Calculated properties

At the level of a mean-field microkinetic model on rev-vdW-DF2 (worse than guessing on published processes), two-step thermal ALD of Ru on Ru(10-15) with a (DMPD)(EtCp)Ru half-cycle followed by the N2H4 half-cycle (doses: 10 Pa for 2 s then 100 Pa for 10 s, with 5 s purges, dmpd: 2,4-dimethylpentadienyl) (remark: this model missed its lab check; every site acts as a step edge in the model; the precursor already loosens a ligand as it lands; the model has no sink for the precursor's carbon, so any that stays limits growth; no growth of Ru, with solid C favoured; that may be false, as this functional puts deposition too far uphill) shows a net growth per cycle (GPC) of Ru at 100 °C of 0.00 atoms/nm², a net growth per cycle (GPC) of Ru at 200 °C of 0.00 atoms/nm², a net growth per cycle (GPC) of Ru at 300 °C of 0.00 atoms/nm² and a net growth per cycle (GPC) of Ru at 400 °C of 0.097 atoms/nm².